formula	space group	system	method	total magnetic moment per atom [μB per atom]
Cu2MnHfS4	I-42m	+2% biaxial strain in the (010) plane, other dimensions held	LC-ωPBE	0.00